First-principles data

compound	symmetry	experiment	theory	computed E$_g$ [eV]
B-Nb2O5	C2/c	Nb2O5 (amorphous): band gap = 3.4 eV	GLLB-SC	4.95